{"compound": "Ga4NAs3", "space_group": "#156", "method": "r2SCAN", "volume [Å³/atom]": 19.8}
{"compound": "SrGa2", "space_group": "P6/mmm", "system": "on the lattice of CaGa2", "method": "r2SCAN", "remark": "doubtful: it relaxed to a cell whose proportions differ from the given one's by over 8%", "density of states within about 0.2 eV of the Fermi level [states/eV per atom]": 0.492, "mean Fermi velocity [10⁵ m/s]": 4.798}
{"compound": "Au2AgGe", "space_group": "P-6m2", "method": "WC", "density of states within about 0.2 eV of the Fermi level [states/eV per atom]": 0.444, "mean Fermi velocity [10⁵ m/s]": 8.221}
{"compound": "NbVO5", "space_group": "Pnma", "method": "MACE-MPA-0+D3(BJ) (machine-learned potential)", "volume [Å³/atom]": 17.1}
{"compound": "VInAg2O5", "space_group": "#99", "method": "PW91", "volume [Å³/atom]": 13.8}
{"compound": "SnRu2SeS2", "space_group": "#7", "system": "+3% uniaxial strain along [010], other dimensions held", "method": "PET-MAD-S 1.6 (machine-learned potential)", "energy relative to the unstrained cell [meV/atom]": 12.60, "uniaxial stress, positive in tension [GPa]": 7.198}
{"compound": "zincblende boron phosphide", "space_group": "#216", "system": "-1.5% uniaxial strain along [111]", "observed": "unstrained BP (zinc-blende, F-43m): electronic permittivity = 8.2", "method": "PBEsol", "lowest optical phonon at the zone centre (negative if imaginary) [cm⁻¹]": 815.5, "mean electronic relative permittivity": 9.310}
{"compound": "ZrMoS4", "system": "freestanding sheet, on the lattice of HfZrS4", "method": "PBEsol", "mean distance to the nearest neighbour [Å]": 2.478, "height between the outermost atoms [Å]": 2.850, "mean distance from the Mo site to its 6 nearest neighbours [Å]": 2.462}
{"compound": "Ni7Pd2Fe2Mn", "space_group": "#25", "system": "-1.6% uniaxial strain along [010]", "method": "SevenNet-l3i5 (machine-learned potential)", "volume [Å³/atom]": 12.0}
{"compound": "In2Al2AsSb3", "space_group": "Pmm2", "system": "+1.6% biaxial strain in the (100) plane, other dimensions held", "method": "PET-OMAD-S (machine-learned potential)", "remark": "without LO-TO splitting", "top optical phonon [cm-1]": 313}
{"compound": "ordered GaSe0.5S0.5", "system": "freestanding sheet, +3% biaxial strain in its plane", "method": "PBE", "energy relative to the unstrained cell [meV/atom]": 13.13, "mean in-plane stress, positive in tension [N/m]": 2.359}
{"compound": "ordered In0.25Ga0.25Al0.5N", "space_group": "#82", "system": "+1.2% uniaxial strain along [100]", "method": "LDA", "energy relative to the unstrained cell [meV/atom]": 0.827, "uniaxial stress, positive in tension [GPa]": 1.977}
{"compound": "SnFe2V", "space_group": "#139", "method": "PBE", "density of states within about 0.4 eV of the Fermi level [states/eV per atom]": 0.759, "largest spin moment on one atom [μB]": 1.455}
{"compound": "GaBN2", "space_group": "#156", "method": "optB88-vdW", "volume [Å³/atom]": 8.9}
{"compound": "Ni2Mn", "space_group": "#139", "method": "PET-OMat-S (machine-learned potential)", "elastic constant C44 [GPa]": 96.69, "Poisson's ratio (Hill average)": 0.298, "longitudinal speed of sound in a polycrystal [km/s]": 5.112, "transverse speed of sound in a polycrystal [km/s]": 2.741, "elastic Debye temperature [K]": 401.8}
{"compound": "Pd3Rb2Se4", "space_group": "#70", "method": "PBE", "remark": "doubtful: it includes the strain energy of another functional's geometry", "energy of formation [eV/atom]": -0.70}